First-principles data

formula	system	functional	remark	infrared intensity gained (per cell, as that of one line of the same height) [km/mol]
β-Si3N4(0001) functionalized with NH2 at 6.0/nm² and NH at 6.0/nm²	gain peak (mostly the scissor of NH2 bonded to Si) in the infrared difference spectrum (after less before, reacting groups only, field normal to the surface, 20 cm-1 line width) of the step N-H* + RuCp2 → N-Ru(C5H5)* + CpH, lateral cell size 1.5 nm²	r2SCAN+rVV10	not checked against measurements; the product may have lower forms	11
clean Ir(111)	gain peak (mostly the rock of CH3 bonded to N; the higher in wavenumber of 2 such) in the infrared difference spectrum (after less before, reacting groups only, field normal to the surface, 20 cm-1 line width) of the step Ti(NMe2)4 → Ti(NMe2)3* + NMe2*, lateral cell size 1.0 nm²	r2SCAN+rVV10	not checked against measurements; the product may have lower forms	7.3
bare MgO(100)	gain peak (mostly the symmetric C-H stretch of CH3 bonded to Si) in the infrared difference spectrum (after less before, reacting groups only, field normal to the surface, 20 cm-1 line width) of the step SiMe3(NMe2) → SiMe3* + NMe2*, 1.4 nm² cell	r2SCAN+rVV10	not checked against measurements; the product may have lower forms	1.6
α-cristobalite SiO2(101) with 4.9 single silanols per nm²	gain peak (mostly the O-H stretch of hydrogen-bonded OH bonded to Ru and Si) in the infrared difference spectrum (after less before, reacting groups only, field normal to the surface, 20 cm-1 line width) of the step O-Ru(C5H5)(CO)2* + H2O → O-Ru(OH)(CO)2* + CpH (earlier: RuCpEt(CO)2 binds at O-H and loses Et as C2H6), 1.6 nm² cell	r2SCAN+rVV10	not checked against measurements; the product may have lower forms	53
bare monoclinic HfO2 (-111) slab	gain peak (mostly the symmetric C-H stretch of CH3 bonded to N; the lower in wavenumber of 2 such) in the infrared difference spectrum (after less before, reacting groups only, field normal to the surface, 20 cm-1 line width) of the step SiMe2(NMe2)2 → SiMe2(NMe2)* + NMe2*, lateral cell size 1.3 nm²	r2SCAN+rVV10	not checked against measurements; the product may have lower forms	91
hydroxylated α-Al2O3(0001) (15.3 bridging OH/nm²)	gain peak (mostly the bend of OH bonded to two Al and Hf) in the infrared difference spectrum (after less before, reacting groups only, field normal to the surface, 20 cm-1 line width) of the step O-H* + HfBr4 → O-HfBr3* + HBr, lateral cell size 1.4 nm²	r2SCAN+rVV10	not checked against measurements; the product may have lower forms	110
Si(110) surface with all other sites capped by H	gain peak (mostly the umbrella of CH3 bonded to Si) in the infrared difference spectrum (after less before, reacting groups only, field normal to the surface, 20 cm-1 line width) of the step SiH3CH3(g) → SiH2CH3* + H* (at two bonded surface atoms (bare Ge and bare Ge)), lateral cell size 1.3 nm²	r2SCAN+rVV10	not checked against measurements; the product may have lower forms	3.6
clean Al(111)	gain peak (mostly the antisymmetric C-H stretch of CH3 bonded to N; the 5th highest in wavenumber of 5 such) in the infrared difference spectrum (after less before, reacting groups only, field normal to the surface, 20 cm-1 line width) of the step Hf(NMe2)4 → Hf(NMe2)3* + NMe2*, lateral cell size 1.1 nm²	r2SCAN+rVV10	not checked against measurements; the product may have lower forms	39
NH2/H-terminated GaN(10-10) (one NH2 on each surface Ga, one H on each surface N)	gain peak (mostly the antisymmetric C-H stretch of CH3 bonded to Si) in the infrared difference spectrum (after less before, reacting groups only, field normal to the surface, 20 cm-1 line width) of the step N-H* + SiMe3(NMe2) → N-SiMe3* + HNMe2, lateral cell size 1.0 nm²	r2SCAN+rVV10	not checked against measurements; the product may have lower forms	10
bare Ru(0001)	gain peak (mostly the umbrella of CH3 bonded to three Ru) in the infrared difference spectrum (after less before, reacting groups only, field normal to the surface, 20 cm-1 line width) of the step NMe2* → NMe* + CH3* (earlier: NMe2 is adsorbed alone), 1.0 nm² cell	r2SCAN+rVV10	not checked against measurements; the product may have lower forms	15
clean Rh(111)	gain peak (mostly the C-O stretch of CO bonded to three Rh) in the infrared difference spectrum (after less before, reacting groups only, field normal to the surface, 20 cm-1 line width) of the step CoCp(CO)2 → Co(C5H5)(CO)* + CO*, lateral cell size 1.0 nm²	r2SCAN+rVV10	not checked against measurements; the product may have lower forms	57